Calculated properties

Q: What does r²SCAN+rVV10 give for a P atom (bonded to 3 Cl, and to Ru of the surface) of intact adsorbed PCl3 on Ru(0001), with a full layer of H in fcc hollows (coverage 0.99 per nm²)?
A: The P-Cl bond distance is 2.04 Å, the interatomic distance of the P-Ru bond (adsorbate to substrate) is 2.22 Å and the perpendicular height above the outermost heavy atom of the adsorbate-free substrate is 2.7 Å.